DFT results

Task: estimate the DFT-PBEsol result for Al substituting for Ge (site 2 of 4) in Sn3Ge4S3Se4 [Cm] (1 in 12).
Answer: lattice parameter a 6.945 Å, b lattice parameter 3.957 Å, c-axis length 23.05 Å, avg. dopant–NN distance (6 neighbors) 2.653 Å and volume change per atom -0.865 %

Task: estimate the r2SCAN+D3(BJ)-ATM result for a (110)-oriented Sn3Se4 surface [C2/m, #12] (7.6 Å thick).
Answer: surface energy per unit area 0.34 J/m^2

Q: What does DFT (r2SCAN) give for the point defect C_N in TiYNO2 [I2_12_12_1, #24] (1 in every 8 substituted)?
A: The substitutional energy is 4.30 eV.

Task: estimate the WC result for a (0001)-oriented Zn3Zr surface [P6_3/mmc, #194] (10.8 Å thick).
Answer: DOS near EF (about ±0.2 eV) 0.680 states/eV per atom

Task: estimate the HSE06+D3 result for MgBrAt [C2/m, #12].
Answer: average interlayer spacing 6.949 Å

Q: What does DFT (r2SCAN) give for a neutral Fe-on-Rh antisite in FeRh2Al3 [P4/mmm] (24-atom cell) (remark: doubtful)?
A: The mean outward displacement of first-shell atoms from the defect site is -0.050 Å and the largest displacement of a host atom is 0.138 Å.

Q: What does DFT (r2SCAN) give for a (10-10)-oriented hexagonal cobalt(II) sulfide surface (5.7 Å thick)?
A: The nearest-neighbor distance averaged over all atoms is 2.237 Å, the extent of the slab's atomic coordinates along the surface normal is 4.594 Å and the minimum distance between any two atoms is 2.209 Å.

Task: estimate the hybrid DFT (HSE06) result for Ni3Pd3FeMn2 [R32, #155] (remark: not the ground state).
Answer: magnetic moment 1.70 μB/atom